Computed values

r2SCAN gives MgRh2Si (Fm-3m) a shortest Mg–Rh distance of 2.58 Å and a shortest Rh–Si distance of 2.58 Å.
r²SCAN+rVV10 gives C4H18Ca2Cl4O8 (No. 14) a shortest H–O distance of 0.97 Å, a shortest H–C distance of 1.09 Å, a shortest H–Cl distance of 2.10 Å and a shortest Ca–O distance of 2.38 Å.
r2SCAN gives CaCu3O4 (No. 223) a shortest Cu–O distance of 1.96 Å and a shortest Ca–O distance of 2.40 Å.
r2SCAN gives SrPd7Sn2P2 (C2/m) a shortest Pd–P distance of 2.27 Å, a shortest Pd–Sn distance of 2.62 Å and a shortest Sr–Pd distance of 3.08 Å.
r²SCAN+rVV10 predicts that Rb3PrSm2Te6 (No. 12) has a shortest Sm–Te distance of 3.16 Å, a shortest Pr–Te distance of 3.20 Å and a shortest Rb–Te distance of 3.60 Å.
r²SCAN+U+rVV10 gives Na6Mn3Cl14 (No. 143) a shortest Mn–Cl distance of 2.30 Å and a shortest Na–Cl distance of 2.68 Å.
r2SCAN gives Sr2PdInO6 (No. 14) a shortest Pd–O distance of 1.98 Å, a shortest In–O distance of 2.13 Å and a shortest Sr–O distance of 2.49 Å.
r2SCAN gives CrIrSe4 (No. 14) a shortest Cr–Se distance of 2.48 Å and a shortest Ir–Se distance of 2.50 Å.
r²SCAN+rVV10 predicts that Cu2Au2Se7 (No. 2) has a shortest Cu–Se distance of 2.34 Å and a shortest Au–Se distance of 2.48 Å.
r²SCAN+rVV10 gives ordered Rb2AuAs0.5P0.5 (No. 38) a shortest Au–P distance of 2.39 Å, a shortest Au–As distance of 2.51 Å, a shortest Rb–P distance of 3.45 Å and a shortest Rb–As distance of 3.46 Å.
r²SCAN+rVV10 predicts that Ge2Br3F (No. 12) has a shortest Ge–F distance of 1.83 Å and a shortest Ge–Br distance of 2.48 Å.
r²SCAN+rVV10 gives SrCaNi (P21/m) a shortest Ni–Ni distance of 2.34 Å, a shortest Ca–Ni distance of 2.86 Å and a shortest Sr–Ni distance of 3.06 Å.
r²SCAN+rVV10 gives (NH4)2Zn2P6O18·8H2O (No. 2) a shortest H–O distance of 0.97 Å, a shortest N–H distance of 1.03 Å, a shortest P–O distance of 1.48 Å and a shortest Zn–O distance of 2.02 Å.
r2SCAN gives SrScAu2 (No. 225) a shortest Sc–Au distance of 3.11 Å and a shortest Sr–Au distance of 3.11 Å.
r2SCAN gives Ca6Pt2Ag (No. 71) a shortest Ca–Pt distance of 2.86 Å, a shortest Pt–Ag distance of 2.97 Å and a shortest Ca–Ag distance of 3.25 Å.
r2SCAN predicts that MgAg2Zn10 (No. 69) has a shortest Zn–Zn distance of 2.53 Å, a shortest Ag–Zn distance of 2.62 Å and a shortest Mg–Zn distance of 3.08 Å.